the gas-phase dissociative ionization e⁻ + Al(OiPr)3 → Al(OiPr)2 + OiPr⁺ (rearranged) + 2 e⁻ was studied in PBE0-D3(BJ)//ωB97X-D3(BJ) (remark: not checked against measurements), where its thermodynamic threshold energy at 0 K equals 10.38 eV. An Al_Zr center in ordered Hf0.5Zr0.5O2 (space group Pc) (polar orthorhombic phase, Hf and Zr in alternate (001) planes, charge 0, spin 1/2, about C1 symmetry, nucleus: O with 2 Zr at 2.00 to 2.26 Å and 1 Hf at 2.13 Å, 2.68 Å from the atom with the most spin) was studied in HSE06 hybrid DFT (remark: a lower, rearranged state exists), where its ¹⁷O isotropic hyperfine coupling constant equals -9.71 MHz, its ¹⁷O anisotropic HFCC A_aniso (A∥ = A_iso + 2A_aniso) equals -9.00 MHz, its ¹⁷O CQ equals 1.68 MHz, its EFG asymmetry parameter η equals 0.52, its net spin within the atom's Voronoi cell equals 0.050 electrons and its spin-up minus spin-down s occupation in the atom's PAW sphere equals 0.002 electrons.